Computed values

Calculations on ScNbPt2 in Amm2, #38 with AM05 yield a density of states N(E) averaged over approximately EF ± 0.2 eV of 0.671 states/eV per atom and a ⟨vF⟩ of 3.207 10⁵ m/s.
Calculations on Ni4FeRu3 in R-3m (at 7.5 GPa) with GGA-PBE yield a density of states N(E) averaged over approximately EF ± 0.2 eV of 1.442 states/eV per atom, a DOS spin polarization near EF of -12.08 % and a maximum local spin moment of 2.382 μ_B.
Calculations on TiS2 in P-3m1 (+1% biaxial strain in the (0001) plane) with GFN1-xTB (tight binding) (remark: doubtful: it relaxed to a cell whose proportions differ from the given one's by over 8%) yield a density of states N(E) averaged over approximately EF ± 0.2 eV of 0.391 states/eV per atom, a ⟨vF⟩ of 0.989 10⁵ m/s, a strain-induced change in total energy of 1.639 meV per atom and a ⟨σ∥⟩ (tension positive) of 1.222 GPa.
With DFT-LDA, we obtain for WHfTe4 in P3m1 (at 6 GPa) a density of states N(E) averaged over approximately EF ± 0.2 eV of 0.357 states/eV per atom.
Calculations on 1T-PtSe2 in P-3m1, #164 ((0001) in-plane biaxial strain of -2.25%, no out-of-plane cell relaxation) with DFT-LDA yield a density of states N(E) averaged over approximately EF ± 0.2 eV of 0.253 states/eV per atom, a ⟨vF⟩ of 5.118 10⁵ m/s, a strain-induced change in total energy of 19.01 meV per atom and a ⟨σ∥⟩ (tension positive) of -6.909 GPa.
Calculations on TaWMoN3 in P3m1 with GGA-PBEsol yield a density of states N(E) averaged over approximately EF ± 0.2 eV of 0.497 states/eV per atom.
Calculations on SnPb2Ge3 in I-4m2, #119 with DFT-LDA yield a density of states N(E) averaged over approximately EF ± 0.2 eV of 0.139 states/eV per atom.
With GGA-PBEsol, we obtain for V2B3 in Cmcm, #63 a density of states N(E) averaged over approximately EF ± 0.2 eV of 0.404 states/eV per atom.
With GGA-PBEsol, we obtain for FePtNi2 in Pmma, #51 a density of states N(E) averaged over approximately EF ± 0.2 eV of 0.796 states/eV per atom, a DOS spin polarization near EF of -56.09 %, a G_VRH of 101.3 GPa, an aggregate Young's modulus Y (VRH) of 265.2 GPa, a maximum local spin moment of 2.976 μ_B and a νH of 0.309.
With GGA-PBE, we obtain for OsAgS3 in R3c, #161 ((0001) in-plane biaxial strain of +2%, no out-of-plane cell relaxation) a density of states N(E) averaged over approximately EF ± 0.2 eV of 0.752 states/eV per atom, a strain-induced change in total energy of 11.33 meV per atom and a ⟨σ∥⟩ (tension positive) of 4.753 GPa.
Calculations on NbSiP in P4/nmm, #129 with GGA-PBEsol yield a density of states N(E) averaged over approximately EF ± 0.2 eV of 0.222 states/eV per atom.
Calculations on rock-salt ScN in Fm-3m, #225 ((001) biaxial strain, ε = +3%) with PW91 yield a density of states N(E) averaged over approximately EF ± 0.2 eV of 0.019 states/eV per atom.